DFT results

At the hybrid DFT (HSE06) level, Hg1 In1 N1 O1 (#26) shows a computed energy band gap of 0.00 eV.